We ran harmonic transition-state theory on RPBE//rev-vdW-DF2 on MoO<sub>2</sub>F<sub>2</sub>(a) → MoOF<sub>2</sub>(a) + O(a) on the Mo(110) surface with a preadsorbed fluorine density of 10.7 atoms/nm² (supercell area of 1.12 nm²) (remark: the layer rearranges into a higher form than its reference, and a lower one may exist; the layer has a lower arrangement that the search missed; only an estimate, as no saddle converged; may be too fast, as any rise to the separated fragments isn't counted) and found that its log10 of the forward rate constant in s⁻¹ (200 °C) is 11.3, its log10 of the forward rate constant in s⁻¹ (300 °C) is 11.6 and its log10 of the forward rate constant in s⁻¹ (400 °C) is 11.7.
We ran harmonic transition-state theory on optB88-vdW//rev-vdW-DF2 on the reaction HCOOH* → CHOH* + O* on Rh(211) precovered with 1.7 (MeCp) per nm² (1.78 nm² cell) (remark: the same calculation in rev-vdW-DF2 missed its lab check on clean surfaces' barriers; the layer has a lower arrangement that the search missed) and found that its log10 of the forward rate constant in s⁻¹ (200 °C) is 3.1, its log10 of the forward rate constant in s⁻¹ (300 °C) is 4.6, its log10 of the forward rate constant in s⁻¹ (400 °C) is 5.7 and its log10 of the backward rate constant in s⁻¹ (300 °C, per site at unit coverages) is 3.7.